First-principles data

Formula, Symmetry, Case, Functional, Remark, Result
Zr6GeSb2, #190, -, PBEsol, -, mean density of states in a window of roughly ±0.4 eV centred on E_F 0.610 states/eV per atom
HfFe2Al, #221, -, PBEsol, -, mean density of states in a window of roughly ±0.4 eV centred on E_F 1.121 states/eV per atom; maximum local spin moment 0.165 μB; energy per atom referenced to the Fm-3m atomic arrangement 56.60 meV/atom
Ti8CoIr, P21/m, +1.5% shear strain between [001] and [100], r2SCAN, -, mean density of states in a window of roughly ±0.4 eV centred on E_F 1.181 states/eV per atom; E_strain 0.750 meV/atom; tangential stress 1.000 GPa
HfFe2Pd9, P4/mmm, "+2% biaxial strain in the (110) plane, other dimensions held", PBEsol, -, mean density of states in a window of roughly ±0.4 eV centred on E_F 0.860 states/eV per atom; spin polarization around the Fermi energy -35.60 %; maximum local spin moment 3.432 μB; E_strain 15.50 meV/atom; direction-averaged in-plane stress σ_ip (positive for tension) 8.127 GPa
hcp Sc, P63/mmc, -, LDA, -, mean density of states in a window of roughly ±0.4 eV centred on E_F 1.653 states/eV per atom
Lu3Sc3P2As3Sb, #8, -, HSE06, -, mean density of states in a window of roughly ±0.4 eV centred on E_F 0.087 states/eV per atom
LaTeO, #64, (001)-plane biaxial strain: +1.5%, MS2, -, mean density of states in a window of roughly ±0.4 eV centred on E_F 0.197 states/eV per atom
GaVSe4, Pnc2, -, PBEsol, "doubtful: the average over energy may be far from the value at the Fermi level itself, and can even change the other way", mean density of states in a window of roughly ±0.4 eV centred on E_F 0.580 states/eV per atom
TiMo3SSe7, #8, under an applied pressure of 4 GPa, mBEEF, -, mean density of states in a window of roughly ±0.4 eV centred on E_F 0.295 states/eV per atom
HfZr2Ni4Ge4, #71, -0.5% [100] uniaxial strain, HSE06, -, mean density of states in a window of roughly ±0.4 eV centred on E_F 0.298 states/eV per atom; E_strain 0.282 meV/atom; applied uniaxial stress (σ > 0 for tension) -1.220 GPa
MnRuPtGa, R3m, -, HSE06, -, mean density of states in a window of roughly ±0.4 eV centred on E_F 0.318 states/eV per atom; maximum local spin moment 4.169 μB
V2MnPd9, #123, -, LDA, -, mean density of states in a window of roughly ±0.4 eV centred on E_F 0.949 states/eV per atom; spin polarization around the Fermi energy 39.65 %; maximum local spin moment 3.822 μB
Pd2Cu13, #2, (001)-plane biaxial strain: +1.5%, PBEsol, -, mean density of states in a window of roughly ±0.4 eV centred on E_F 0.322 states/eV per atom; E_strain 3.289 meV/atom; direction-averaged in-plane stress σ_ip (positive for tension) 2.797 GPa
α-ZrSi, Pnma, -, r2SCAN, -, mean density of states in a window of roughly ±0.4 eV centred on E_F 0.286 states/eV per atom
NiSi2P3, Cm, Cm order, LDA, -, mean density of states in a window of roughly ±0.4 eV centred on E_F 0.317 states/eV per atom
Co6TiSi4, #187, -, HSE06, -, mean density of states in a window of roughly ±0.4 eV centred on E_F 0.329 states/eV per atom
Ag8Al3Ga3, Pm, Pm order with 67% unlike pairs, HSE06, -, mean density of states in a window of roughly ±0.4 eV centred on E_F 0.245 states/eV per atom
Hf2Zr2NbS10, P3m1, at 0.5 GPa, HSE06+D3(BJ), -, mean density of states in a window of roughly ±0.4 eV centred on E_F 0.130 states/eV per atom
V8CrMo3, #12, (100)-plane biaxial strain: +1.5%, PBEsol, -, mean density of states in a window of roughly ±0.4 eV centred on E_F 1.189 states/eV per atom; E_strain 5.222 meV/atom; direction-averaged in-plane stress σ_ip (positive for tension) 3.856 GPa
Mn4P3, #12, under an applied pressure of 3 GPa, r2SCAN, -, mean density of states in a window of roughly ±0.4 eV centred on E_F 0.481 states/eV per atom; spin polarization around the Fermi energy -21.00 %; maximum local spin moment 3.141 μB
Nb3RhCo4Ir4, #10, -, HSE06, "doubtful: the cells may be in different spin or electronic states, so their differences needn't come from the stated change", mean density of states in a window of roughly ±0.4 eV centred on E_F 0.337 states/eV per atom
Nb2WSi3C6, #156, -, optB86b-vdW, -, mean density of states in a window of roughly ±0.4 eV centred on E_F 0.303 states/eV per atom
BaTa3O8, #12, in the BaV3O8 lattice, BEEF-vdW, -, mean density of states in a window of roughly ±0.4 eV centred on E_F 0.324 states/eV per atom
GeSi3C3, #160, under an applied pressure of 10 GPa, r2SCAN, -, mean density of states in a window of roughly ±0.4 eV centred on E_F 0.180 states/eV per atom
VCrC, #162, in the VCrN lattice, HSE06, -, mean density of states in a window of roughly ±0.4 eV centred on E_F 0.418 states/eV per atom
ordered PdGe1.5Si0.5, #39, -, r2SCAN, -, mean density of states in a window of roughly ±0.4 eV centred on E_F 0.317 states/eV per atom
Ti3TaSe8, P-3m1, -, rev-vdW-DF2, -, mean density of states in a window of roughly ±0.4 eV centred on E_F 0.421 states/eV per atom
MnGa2Al6, #189, "P-62m ordering, 67% unlike pairs", SOGGA, not the ground state; doubtful, mean density of states in a window of roughly ±0.4 eV centred on E_F 0.446 states/eV per atom; energy relative to the P-62m ordering with 0% unlike pairs 82.30 meV/atom
Ba4Zn6AlTlSn8, #121, -, SOGGA, doubtful, mean density of states in a window of roughly ±0.4 eV centred on E_F 0.275 states/eV per atom
MoCo2Pt, #139, under an applied pressure of 5 GPa, WC, -, mean density of states in a window of roughly ±0.4 eV centred on E_F 1.162 states/eV per atom; maximum local spin moment 0.933 μB
Ca2AgAuAs2, P-6m2, -, MS1, -, mean density of states in a window of roughly ±0.4 eV centred on E_F 0.089 states/eV per atom
ordered Hf0.25Ti0.75Se2, #12, -, LDA, -, mean density of states in a window of roughly ±0.4 eV centred on E_F 0.299 states/eV per atom